Simulation summary

Calculations on Al on Hf's site in monoclinic HfO2 (P21/c) (net spin 2 μB at charge +1 and 1 μB at charge 0) with DD-r2SCAN (remark: the same atoms are lower as another defect; such values missed their lab check) yield a vertical emission energy if radiative (electron capture at charge +1) of 4.31 eV.